Calculated properties

Crystal & Symmetry & Case & Theory & Remark & Result \\
\hline
ZnGePSb & Pmm2 & - & revPBE & doubtful: it includes the strain energy of another functional's geometry & energy of formation 0.03 eV per atom \\
TiMoCoAl & Pmmm & biaxially strained by -3% in the (010) plane & EAM (force field) & doubtful: it relaxed to a cell whose proportions differ from the given one's by over 8%; without LO-TO splitting & top optical phonon 352 cm⁻¹ \\
Nb$_{4}$AlCN$_{4}$ & R3m & 7.5 GPa & r2SCAN & - & density of states within about 0.2 eV of the Fermi level 0.257 states/eV per atom \\
Mg$_{3}$CdZn$_{2}$O$_{6}$ & P3m1 & biaxially strained by -1% in the (0001) plane & LDA & - & theoretical smallest direct gap 0.671 eV \\
MnCoNi & I4mm & - & PBEsol & - & lattice constant a 2.890 Å; lattice constant c 7.621 Å; density 9.004 g/cm³; mean distance to the nearest neighbour 2.390 Å \\
cubic LaAlO$_{3}$ & - & -1.5% strain applied along the [111] axis & PBEsol & without LO-TO splitting & top optical phonon 696 cm⁻¹ \\
SnMo$_{3}$S$_{8}$ & P$\bar{6}$m2 & - & PBE+D3(BJ) & doubtful: the gap is so narrow that the bands may be crossed or inverted & theoretical smallest direct gap 1.106 eV \\
nantokite (CuCl) & - & biaxially strained by +1.5% in the (110) plane & CHGNet 0.3.0+D3(BJ) (machine-learned potential) & - & lowest optical phonon at the zone centre (negative if imaginary) 126.1 cm⁻¹ \\
In$_{2}$Ga$_{3}$AlN$_{6}$ & Pm & - & PET-OMat-S (machine-learned potential) & - & shear modulus (Hill average) 84.33 GPa; Young's modulus (Hill average) 212.6 GPa; Poisson's ratio (Hill average) 0.260; Vickers hardness (empirical estimate) 12.73 GPa; longitudinal speed of sound in a polycrystal 6.659 km/s; transverse speed of sound in a polycrystal 3.790 km/s \\
PbF$_{2}$ & Fm$\bar{3}$m & biaxially strained by +2.4% in the (001) plane & vdW-DF & doubtful & hole mass (harmonic mean over directions) 5.001 m_e \\
Sc2V2GeSi & P4mm & +1% uniaxial strain along [100] & PBEsol & - & density of states within about 0.2 eV of the Fermi level 0.976 states/eV per atom; spin polarisation near the Fermi level 2.18 %; largest spin moment on one atom 0.165 μB \\
Sr$_{2}$MgBiO$_{6}$ & Fm$\bar{3}$m & - & r2SCAN & - & energy of formation -2.14 eV per atom \\
Sn$_{3}$Sb$_{4}$ & P6$_{3}$/m & - & PET-MAD-S 1.6 (machine-learned potential) & - & lowest optical phonon at the zone centre (negative if imaginary) -31.27 cm⁻¹ \\
ordered InSe$_{0.75}$S$_{0.25}$ & P3m1 & - & r²SCAN+D3(BJ) & - & hole mass (harmonic mean over directions) 0.260 m_e \\
Si7C4Ge3 & R3m & at 1.5 GPa & rev-vdW-DF2 & - & density of states within about 0.4 eV of the Fermi level 0.238 states/eV per atom \\
Ba$_{2}$TiSnO$_{6}$ & Pmm2 & biaxially strained by +2.4% in the (100) plane & MACE-MPA-0 (machine-learned potential) & - & energy relative to the unstrained cell 10.50 meV/atom; mean in-plane stress, positive in tension 4.701 GPa \\